Calculated properties

[r2SCAN+rVV10] SiTe (Cmc21, #36): formation energy = 0.0 eV/atom
[r2SCAN meta-GGA] AlGa2P2Sb (P3m1, #156) (remark: without LO-TO splitting): highest phonon wavenumber at q = 0 (without LO–TO splitting) = 426 cm⁻¹
[MACE-MPA-0 (machine-learned potential)] ScYO2H2 (P-4m2, #115): stiffness matrix element C44 = 66.88 GPa, polycrystalline Poisson's ratio ν (Hill average) = 0.280, longitudinal acoustic velocity (polycrystalline average) = 7.800 km s⁻¹, polycrystalline transverse sound velocity = 4.310 km s⁻¹, ΘD (elastic) = 644.3 K
[DFT-LDA] InBN2 (P-4m2, #115) (remark: doubtful: it includes the strain energy of another functional's geometry): formation energy = -0.3 eV/atom